First-principles data

monoclinic ordered WSe<sub>1.5</sub>S<sub>0.5</sub> in Cm, free-standing 2D crystal, 2 layers by HSE06@PBE → theoretical band gap 1.84 eV
rhombohedral Sb2Se3 in R-3m, sheet, 1 layer by HSE06+D3(BJ) → theoretical band gap 1.04 eV; vs lab value: bulk Sb2Se3 (phase not stated): band gap 1.18 eV (direct)